Simulation summary

intermetallic V6Mo5Rh (Immm) | r2SCAN | theoretical bandgap energy: 0.00 eV